Relaxed structures from a DFT study of the reaction O-H* + GaMe3 → O-GaMe2* + CH4 (first ligand exchange) on hydroxylated monoclinic HfO2(-111), with 2.3 terminal OH, 2.3 bridging OH and 2.3 H2O per nm²

They can include metastable forms and reference structures, such as a clean host or a free molecule. Learned potentials proposed many of the starting structures, and made any amorphous part.

A slab (C2GaH29Hf36O84), relaxed in r2SCAN+rVV10 with the first 54 atoms held:
152
Lattice="11.8704 0 0 -4.9449 11.0328 0 0 0 27.5" pbc="T T F"
H 5.781 0.335 6.001
H 0.175 4.016 6.001
H 6.436 7.677 6
H 2.74 1.61 6.149
H 3.403 8.965 6.148
O 3.085 2.509 6.249
H 2.27 3.106 6.204
H 9.008 5.277 6.155
H 8.532 6.772 6.205
O 3.746 9.864 6.249
H 2.931 10.46 6.204
O -2.521 6.178 6.25
O 6.57 0.337 6.549
O 7.226 7.679 6.548
O 0.965 4.016 6.55
H 7.351 2.435 6.778
H 1.745 6.111 6.779
H -3.86 9.795 6.774
O 7.866 3.129 7.224
O 2.26 6.805 7.224
O -3.345 10.486 7.223
O 10.631 0.476 7.784
O 5.025 4.154 7.785
O -0.58 7.831 7.784
O 4.208 0.469 7.934
O -1.397 4.146 7.936
O 4.867 7.824 7.935
Hf 9.511 2.274 8.338
Hf 3.906 5.952 8.338
Hf -1.699 9.63 8.337
Hf 3.778 2.548 8.42
Hf -1.828 6.225 8.42
Hf 4.438 9.903 8.42
O 8.237 0.675 8.486
O 2.632 4.353 8.487
O -2.974 8.031 8.483
Hf 6.253 0.118 8.597
O 1.75 1.951 8.561
Hf 0.649 3.796 8.598
O 8.016 5.628 8.565
Hf 6.913 7.473 8.598
O 2.41 9.307 8.561
Hf 0.501 0.396 8.899
Hf 6.766 4.074 8.9
Hf 1.161 7.751 8.899
O 5.815 2.093 9.198
O 0.21 5.771 9.199
O 6.476 9.449 9.198
O -0.583 2.231 9.48
O 5.682 5.909 9.48
O 0.077 9.586 9.479
O 8.479 3.11 9.806
O 2.873 6.789 9.806
O -2.731 10.466 9.805
O 3.738 2.846 10.458
O -1.867 6.527 10.467
O 4.399 10.199 10.46
O 6.62 0.159 10.837
O 1.012 3.847 10.843
O 7.281 7.516 10.844
O 0.204 0.289 11.022
O 6.469 3.971 11.021
O 0.867 7.647 11.024
Hf 5.463 1.992 11.358
Hf -0.154 5.678 11.372
Hf 6.126 9.348 11.361
O 4.208 0.413 11.609
Hf -0.264 2.292 11.615
O -1.402 4.09 11.603
Hf 6.001 5.971 11.617
O 4.864 7.771 11.606
Hf 0.397 9.647 11.62
O 9.647 1.681 11.813
Hf 8.509 3.484 11.809
O 4.035 5.365 11.813
Hf 2.906 7.17 11.808
O -1.563 9.037 11.813
Hf -2.699 10.838 11.81
Hf 8.394 0.097 12.04
Hf 2.788 3.777 12.033
Hf -2.808 7.451 12.059
O 1.77 1.807 12.388
O 8.033 5.482 12.4
O 2.429 9.161 12.405
O 7.232 1.935 12.569
O 1.623 5.622 12.591
O -3.973 9.287 12.577
O 4.513 2.932 12.933
O 5.175 10.277 12.942
O -1.085 6.6 12.965
O -0.244 2.645 13.627
O 6.007 6.321 13.63
O 0.407 9.977 13.635
O 8.832 3.537 13.934
O 3.205 7.224 13.946
O -2.38 10.913 13.936
O 2.431 3.673 14.184
O -3.173 7.345 14.211
O 3.092 11.031 14.189
Hf 1.482 1.696 14.518
Hf 7.744 5.377 14.523
Hf 2.132 9.063 14.547
Hf 7.593 1.968 14.796
Hf 1.973 5.645 14.774
Hf -3.612 9.324 14.799
O 0.235 0.138 14.856
O 5.603 1.424 14.881
O 6.498 3.821 14.864
O 0.011 5.081 14.934
O 6.267 8.766 14.911
Hf 4.469 3.222 14.964
Hf -1.123 6.926 15.045
O 0.902 7.487 14.992
Hf 5.132 10.579 14.976
Hf -1.275 3.491 15.094
Hf 4.987 7.183 15.096
Hf -0.611 10.86 15.1
O -1.574 8.999 15.443
O 9.635 1.621 15.481
O 4.017 5.303 15.482
O 3.222 1.631 15.638
O 3.882 8.984 15.635
O 9.463 5.265 15.651
O 0.376 2.624 16.197
O 6.638 6.335 16.201
O 1.071 10.072 16.174
H 7.148 7.05 16.623
H 1.575 10.783 16.61
H 0.905 3.296 16.658
O 7.255 1.704 16.84
O -3.922 9.046 16.844
O 1.788 5.268 16.889
H 5.949 2.643 17.2
O 5.156 3.264 17.152
H 5.538 4.15 17.233
H 2.696 5.191 17.21
O -0.832 6.75 17.195
H 6.632 9.991 17.203
O 5.83 10.598 17.155
H 11.132 0.458 17.264
H 8.04 1.685 17.394
H -1.548 6.145 17.426
H -3.119 9.036 17.373
H 1.938 8.353 17.921
Ga 0.674 6.179 18.265
H -0.639 4.01 18.67
C 1.75 7.716 18.787
H 2.709 7.407 19.21
C -0.07 4.691 19.311
H 1.237 8.32 19.539
H 0.72 4.104 19.784
H -0.738 5.042 20.1

A slab (C2GaH29Hf36O84), relaxed in r2SCAN+rVV10 with the first 54 atoms held:
152
Lattice="11.8704 0 0 -4.9449 11.0328 0 0 0 27.5" pbc="T T F"
H 5.781 0.335 6.001
H 0.175 4.016 6.002
H 6.436 7.677 6
H 2.74 1.61 6.149
H 3.403 8.965 6.148
O 3.085 2.509 6.249
H 2.27 3.106 6.204
H 9.008 5.277 6.155
O -2.521 6.178 6.25
H 8.532 6.772 6.204
O 3.746 9.864 6.249
H 2.93 10.46 6.204
O 6.57 0.337 6.549
O 7.226 7.679 6.548
O 0.964 4.016 6.55
H 7.351 2.435 6.778
H 1.745 6.111 6.779
H -3.86 9.795 6.774
O 7.866 3.129 7.224
O 2.26 6.805 7.224
O -3.345 10.486 7.223
O 10.631 0.476 7.784
O 5.026 4.154 7.785
O -0.58 7.831 7.784
O 4.208 0.469 7.934
O -1.398 4.146 7.936
O 4.867 7.824 7.936
Hf 9.511 2.274 8.338
Hf 3.906 5.952 8.338
Hf -1.699 9.63 8.337
Hf 3.778 2.548 8.42
Hf -1.828 6.225 8.42
Hf 4.438 9.903 8.42
O 8.237 0.675 8.486
O 2.632 4.353 8.487
O -2.974 8.031 8.483
Hf 6.253 0.118 8.598
O 1.75 1.951 8.561
Hf 0.649 3.796 8.598
O 8.016 5.628 8.565
Hf 6.913 7.473 8.598
O 2.41 9.307 8.561
Hf 0.501 0.396 8.9
Hf 6.766 4.074 8.9
Hf 1.161 7.751 8.899
O 5.815 2.093 9.198
O 0.21 5.771 9.199
O 6.476 9.449 9.198
O -0.583 2.231 9.48
O 5.682 5.909 9.48
O 0.077 9.586 9.479
O 8.479 3.11 9.806
O 2.873 6.789 9.806
O -2.731 10.466 9.805
O 3.74 2.85 10.458
O -1.865 6.531 10.464
O 4.399 10.205 10.46
O 6.62 0.161 10.837
O 1.014 3.849 10.842
O 7.282 7.515 10.843
O 0.203 0.291 11.022
O 6.47 3.971 11.022
O 0.867 7.647 11.024
Hf 5.464 1.993 11.359
Hf -0.152 5.677 11.368
Hf 6.124 9.35 11.36
O 4.206 0.414 11.6
Hf -0.267 2.297 11.618
O -1.404 4.091 11.594
Hf 6.002 5.972 11.618
O 4.864 7.77 11.599
Hf 0.397 9.648 11.618
O 9.648 1.682 11.821
Hf 8.509 3.484 11.812
O 4.038 5.363 11.816
Hf 2.907 7.168 11.809
O -1.56 9.038 11.819
Hf -2.701 10.841 11.806
Hf 8.394 0.1 12.041
Hf 2.789 3.778 12.034
Hf -2.808 7.453 12.053
O 1.767 1.81 12.382
O 8.035 5.481 12.4
O 2.432 9.161 12.399
O 7.232 1.936 12.572
O 1.623 5.618 12.595
O -3.974 9.291 12.572
O 4.511 2.922 12.939
O 5.169 10.273 12.942
O -1.089 6.59 12.959
O -0.243 2.674 13.63
O 6.012 6.327 13.63
O 0.421 10.006 13.629
O 8.84 3.538 13.945
O 3.227 7.226 13.939
O -2.375 10.915 13.929
O 8.039 0.003 14.195
O 2.434 3.679 14.184
O -3.176 7.356 14.203
Hf 1.485 1.7 14.509
Hf 7.747 5.381 14.522
Hf 2.138 9.059 14.532
O 0.232 0.141 14.831
Hf 7.599 1.972 14.805
Hf 1.979 5.648 14.778
Hf -3.614 9.331 14.796
O 5.613 1.425 14.912
O 6.497 3.825 14.85
O 0.905 7.49 14.895
O 6.267 8.771 14.914
Hf 4.473 3.228 14.971
O 0.017 5.092 14.993
Hf -1.142 6.911 15.031
Hf 5.132 10.582 14.976
Hf -1.271 3.493 15.12
Hf 4.992 7.186 15.098
Hf -0.613 10.867 15.089
O -1.574 9.008 15.446
O 9.643 1.621 15.484
O 4.011 5.311 15.492
O 3.223 1.633 15.631
O 9.478 5.294 15.628
O 3.879 8.983 15.639
O 0.403 2.595 16.176
O 6.642 6.328 16.199
O 1.04 10.019 16.196
H 0.927 3.26 16.649
H 7.159 7.026 16.639
H 1.554 10.711 16.646
O -3.926 9.081 16.843
O 7.277 1.755 16.854
O 1.764 5.262 16.901
O -0.646 7.044 17.146
O 5.832 10.613 17.149
H 5.97 2.669 17.199
O 5.163 3.277 17.152
H 5.527 4.17 17.24
H -0.278 7.933 17.236
H 6.642 10.013 17.197
H 11.123 0.479 17.253
H 2.641 5.243 17.301
H 8.064 1.761 17.407
H -3.132 9.053 17.384
H -1.615 4.251 17.774
Ga 0.374 5.812 18.207
C -0.837 4.301 18.544
H -0.335 3.337 18.62
H 1.92 7.686 18.983
H -1.362 4.477 19.486
C 1.405 6.868 19.494
H 2.158 6.263 20.003
H 0.762 7.303 20.261

A slab (C2GaH29Hf36O84), relaxed in r2SCAN+rVV10 with the first 54 atoms held:
152
Lattice="11.8704 0 0 -4.9449 11.0328 0 0 0 27.5" pbc="T T F"
H 5.781 0.335 6.001
H 0.175 4.016 6.001
H 6.436 7.677 6
H 2.74 1.61 6.149
H 3.403 8.965 6.148
O 3.085 2.509 6.249
H 2.27 3.106 6.204
H 9.008 5.277 6.155
H 8.532 6.772 6.205
O 3.746 9.864 6.249
H 2.931 10.46 6.204
O -2.521 6.178 6.25
O 6.57 0.337 6.549
O 7.226 7.679 6.548
O 0.965 4.016 6.55
H 7.351 2.435 6.778
H 1.745 6.111 6.779
H -3.86 9.795 6.774
O 7.866 3.129 7.224
O 2.26 6.805 7.224
O -3.345 10.486 7.223
O 10.631 0.476 7.784
O 5.025 4.154 7.785
O -0.58 7.831 7.784
O 4.208 0.469 7.934
O -1.397 4.146 7.936
O 4.867 7.824 7.935
Hf 9.511 2.274 8.338
Hf 3.906 5.952 8.338
Hf -1.699 9.63 8.337
Hf 3.778 2.548 8.42
Hf -1.828 6.225 8.42
Hf 4.438 9.903 8.42
O 8.237 0.675 8.486
O 2.632 4.353 8.487
O -2.974 8.031 8.483
Hf 6.253 0.118 8.597
O 1.75 1.951 8.561
Hf 0.649 3.796 8.598
O 8.016 5.628 8.565
Hf 6.913 7.473 8.598
O 2.41 9.307 8.561
Hf 0.501 0.396 8.899
Hf 6.766 4.074 8.9
Hf 1.161 7.751 8.899
O 5.815 2.093 9.198
O 0.21 5.771 9.199
O 6.476 9.449 9.198
O -0.583 2.231 9.48
O 5.682 5.909 9.48
O 0.077 9.586 9.479
O 8.479 3.11 9.806
O 2.873 6.789 9.806
O -2.731 10.466 9.805
O 3.738 2.848 10.467
O -1.867 6.522 10.46
O 4.398 10.201 10.458
O 6.617 0.169 10.842
O 1.015 3.838 10.844
O 7.28 7.514 10.838
O 0.204 0.293 11.021
O 6.472 3.97 11.024
O 0.864 7.645 11.022
Hf 5.451 2 11.372
Hf -0.14 5.671 11.361
Hf 6.123 9.348 11.358
O 4.203 0.412 11.604
Hf -0.264 2.294 11.618
O -1.401 4.093 11.606
Hf 6.002 5.969 11.62
O 4.868 7.769 11.609
Hf 0.395 9.648 11.615
O 9.641 1.687 11.813
Hf 8.511 3.492 11.808
O 4.042 5.36 11.813
Hf 2.906 7.161 11.81
O -1.564 9.037 11.813
Hf -2.702 10.839 11.809
Hf 8.393 0.1 12.033
Hf -2.816 7.452 12.04
Hf 2.798 3.773 12.058
O 1.768 1.804 12.401
O 8.034 5.483 12.405
O 2.43 9.162 12.387
O 7.228 1.943 12.591
O 1.632 5.61 12.577
O -3.979 9.291 12.569
O -1.091 6.601 12.941
O 5.173 10.287 12.933
O 4.521 2.923 12.965
O -0.258 2.644 13.63
O 6.011 6.299 13.635
O 0.416 9.999 13.627
O 8.81 3.546 13.946
O 3.225 7.236 13.935
O -2.378 10.891 13.935
O 2.432 3.667 14.211
O -3.173 7.354 14.189
O 3.092 11.028 14.184
Hf 1.478 1.7 14.524
Hf 7.737 5.386 14.547
Hf 2.143 9.051 14.518
Hf 7.578 1.967 14.774
Hf 1.992 5.646 14.798
Hf -3.617 9.323 14.796
O 0.233 0.144 14.863
O 5.617 1.404 14.934
O 0.001 5.088 14.908
O 0.895 7.492 14.856
O 6.264 8.78 14.881
Hf 4.482 3.248 15.045
O 6.507 3.81 14.993
Hf -1.133 6.902 14.976
Hf 5.13 10.577 14.965
Hf -1.278 3.506 15.096
Hf 4.994 7.183 15.1
Hf -0.614 10.847 15.094
O 4.031 5.322 15.442
O 9.622 1.626 15.483
O -1.575 8.975 15.481
O 9.487 5.306 15.634
O 3.882 8.985 15.637
O 3.198 1.588 15.65
O 0.374 2.66 16.2
O 6.676 6.394 16.174
O 1.036 9.979 16.197
H 0.884 3.377 16.62
H 7.18 7.106 16.611
H 1.565 10.65 16.659
O 1.682 5.364 16.843
O -3.956 9.062 16.84
O 7.393 1.592 16.889
H 11.141 0.469 17.237
H 8.3 1.515 17.211
O 4.772 3.073 17.195
H 0.367 6.31 17.202
O -0.435 6.917 17.154
H 6.611 9.995 17.199
O 5.816 10.616 17.152
H -0.077 7.81 17.267
H 4.054 2.47 17.427
H 2.485 5.354 17.373
H -3.171 9.044 17.396
H 7.453 4.722 17.944
Ga 6.276 2.5 18.266
H 4.982 0.319 18.662
C 7.351 4.039 18.788
H 8.348 3.737 19.118
C 5.53 1.012 19.309
H 6.885 4.588 19.609
H 6.316 0.438 19.804
H 4.841 1.362 20.08
